First-principles data

formula & space group & functional & result \\
\hline
GaAuLaMg & F$\bar{4}$3m & DFT-PBEsol & mean Fermi velocity 6.609 10⁵ m/s; shear modulus (Hill average) 20.43 GPa; Young's modulus (Hill average) 55.93 GPa; elastic constant C11 96.18 GPa; elastic constant C12 58.82 GPa; elastic constant C44 21.68 GPa \\
CuAu$_{3}$ & Pm$\bar{3}$m & optB86b-vdW & mean Fermi velocity 8.376 10⁵ m/s \\